DFT results

Ca$_4$Bi$_2$O (I4/mmm)
functional: r²SCAN+rVV10
crystallographic density D$_x$: 5.40 g/cm³
formation energy with respect to competing phases: -65 meV per atom
cohesive energy per atom: 4.16 eV/atom

Ni7Ga9 (R3)
functional: PBE
crystallographic density D$_x$: 8.14 g/cm³
formation energy with respect to competing phases: 84 meV per atom
cohesive energy per atom: 3.88 eV/atom
DOS at E$_F$: 0.36 per eV per atom